[r²SCAN] WC-type ruthenium monoboride: average volume per atom = 10 Å³ per atom